Computed values

derived from a search for surface states (r2SCAN+rVV10) predicts that magnesium zinc beryllium telluride (MgZn$_2$Be$_3$Te$_6$) (C2) (remark: may differ on a face or cut of like energy) has a surface band gap as a percentage of the bulk gap at the semi-local level of 91 %. derived from a search for surface states (r2SCAN) predicts that Be$_2$Ga$_5$P$_5$Se$_2$ (Pmn2$_1$) (remark: may differ on a face or cut of like energy) has a surface band gap as a percentage of the bulk gap at the semi-local level of 98 %. derived from a search for surface states (r2SCAN) predicts that B1 ZnO has a surface band gap as a percentage of the bulk gap at the semi-local level of 91 %. derived from a search for surface states (r2SCAN+rVV10) predicts that cadmium beryllium selenide (CdBeSe$_2$) (Cc) (remark: may differ on a face or cut of like energy) has a surface band gap as a percentage of the bulk gap at the semi-local level of 100 %.